1. defective α-AlF3(01-12) surface with one AlF3 added as an ad-unit, reaction Al(PEt3)* + 3 F* → AlF3(PEt3)(g) at the added Al atom (originally bonded to 5 F), A = 1.92 nm² per surface cell: ωB97M-V//r2SCAN+rVV10 (remark: not checked against measurements; a state may be metastable) etch product desorption energy 2.80 eV
2. β-ZrF4(100) decorated with a single ZrF4 unit, reaction Zr(OH)4* → Zr(OH)4(g) at the added Zr atom (originally bonded to 6 F), A = 1.54 nm² per surface cell: HSE06-D3(BJ)//r2SCAN+rVV10 (remark: not checked against measurements) etch product desorption energy 2.84 eV